Calculated properties

Task: estimate the GGA-PBEsol result for tetragonal Sc2VAsO8 (space group I-4) (+2% uniaxial strain along [001]).
Answer: volume per atom 10.4 A^3/atom